Calculated properties

compound  symmetry  system  theory  result  measured
stannite Cu2CdSnTe4  -  substitutional N impurity at the Te site, 1 of 16 replaced  HSE06 hybrid DFT  calculated widest DOS gap near the Fermi level E_F 0.596 eV; calculated highest occupied to lowest unoccupied eigenvalue gap 0.000 eV  -
CdSnP2 chalcopyrite  -  substitutional Ta impurity at the Sn site, 1 of 8 replaced  HSE06 hybrid DFT  calculated widest DOS gap near the Fermi level E_F 0.723 eV; calculated highest occupied to lowest unoccupied eigenvalue gap 0.510 eV; cell spin magnetic moment 0.999 μ_B; maximum atom-resolved spin moment 0.551 μ_B  CdSnP2 (chalcopyrite, I-42d): band gap 1.16 eV (300 K, direct, undoped)
wurtzite-kesterite Cu2ZnSiS4  -  substitutional Sb impurity at the Si site, 1 of 4 replaced  r2SCAN meta-GGA  calculated widest DOS gap near the Fermi level E_F 1.216 eV; calculated highest occupied to lowest unoccupied eigenvalue gap 0.206 eV  undoped Cu2ZnSiS4 (α): band gap 3.0 eV (approximate value)
SnGeS2Se2  P3m1  -  HSE12s  calculated widest DOS gap near the Fermi level E_F 0.710 eV; calculated highest occupied to lowest unoccupied eigenvalue gap 0.710 eV  -